Computed values

Within HSEsol, GeTiO3 (P4mm) (P = 4 GPa) is found to have a computed band gap of 2.59 eV.

alpha-Fe2O3 (R-3c) (+3.38% shear, axes [11-20] and [0001]) was studied in r²SCAN, where its average nearest-neighbour interatomic distance equals 1.960 angstrom, its distance from iron to the closest atom in its first coordination shell equals 1.955 angstrom and its longest Fe–X distance (X = first-shell neighbor) equals 2.168 angstrom.

Li2CaPbCl6 (R3) ([0001] axis strained by +3%, remaining dimensions unchanged) was studied in r²SCAN, where its computed minimum direct band gap equals 4.692 eV.

Na2UO4 (Cmmm) was studied in LDA+U, where its lowest q = 0 optical phonon frequency ν_opt (minus sign if imaginary) equals 81.86 cm-1.